{"compound": "PbGe2Si5", "space_group": "P3m1", "method": "r²SCAN", "remark": "without LO-TO splitting", "top zone-centre optical mode [cm⁻¹]": 467}
{"compound": "AlB2N3", "space_group": "Imm2", "system": "-1% uniaxial strain along [010]", "method": "r²SCAN", "calculated minimum vertical band gap [eV]": 4.010}
{"compound": "K2AuCoO4", "space_group": "Pm", "method": "LC-ωPBE", "total magnetic moment per atom [μB/atom]": 0.00}
{"compound": "calcium metastannate", "space_group": "Imma", "method": "HSE06", "calculated minimum vertical band gap [eV]": 4.127}
{"compound": "Al3GaSe2S2", "space_group": "Pm", "method": "rVV10", "CBM effective mass [m_e]": 0.43}
{"compound": "IrSnTe4", "space_group": "C2/m", "system": "+4.5% uniaxial strain along [001]", "method": "HSE06", "atomic volume [Å^3/atom]": 28.4}
{"compound": "Zn3STeSe", "space_group": "Cc", "method": "Stillinger-Weber (force field)", "atomic volume [Å^3/atom]": 23.7}
{"compound": "AgCu", "space_group": "P4/mmm", "measured": "AgCu (amorphous): density 9.75 g/cm³ (metallic glass)", "method": "r²SCAN", "mass density [g cm⁻³]": 9.875, "average nearest-neighbour interatomic distance [Å]": 2.713, "lattice parameter a [Å]": 2.771, "c-axis lattice parameter [Å]": 3.754, "avg. NN distance at the Ag site (12 neighbors) [Å]": 2.733}
{"compound": "MgPt2Al", "space_group": "I4/mmm", "method": "r²SCAN", "product of resistivity and electron mean free path in the ab plane [10⁻¹⁶ Ω m²]": 17.57, "ρλ figure of merit for c-axis transport [10⁻¹⁶ Ω m²]": 7.058}
{"compound": "Ca2Pt3Si", "space_group": "R-3m", "method": "PBEsol", "heat of formation [eV atom⁻¹]": -1.01}
{"compound": "NbTa2Ge2Si4", "space_group": "C222", "method": "MACE-MPA-0 (machine-learned potential)", "G_VRH [GPa]": 136.8, "Hill Young's modulus EH [GPa]": 339.8, "Poisson's ratio (Hill)": 0.242, "longitudinal sound velocity vl (polycrystalline) [km/s]": 6.781, "polycrystalline transverse sound velocity [km/s]": 3.956, "Debye temperature derived from elastic moduli [K]": 529.2}
{"compound": "Li2SnF6", "space_group": "P-31m", "method": "TM", "calculated minimum vertical band gap [eV]": 5.332}
{"compound": "Pb3CdSnS5", "space_group": "R3m", "method": "HSE06", "calculated band gap Eg [eV]": 0.79}
{"compound": "MgPbS2", "space_group": "P63mc", "method": "LDA", "remark": "without LO-TO splitting", "top zone-centre optical mode [cm⁻¹]": 413}
{"compound": "YMnCo4", "space_group": "F-43m", "method": "r²SCAN", "heat of formation [eV atom⁻¹]": -0.15}
{"compound": "Ba2SrNa", "space_group": "P4mm", "system": "on the lattice of Ba2SrCa", "method": "r²SCAN+SOC", "average DOS within approximately ±0.2 eV of the Fermi level [states/eV per atom]": 1.221, "average vF [10⁵ m/s]": 2.839}